First-principles data

orthorhombic FeZn₂Al₄Ga₂ (Amm2, No. 38)
functional: HSE06 hybrid DFT
density of states within about 0.4 eV of the Fermi energy: 0.286 states/eV per atom

PdAgTl2Cl6 (Fm-3m)
functional: r2SCAN meta-GGA
density of states within about 0.4 eV of the Fermi energy: 0.253 states/eV per atom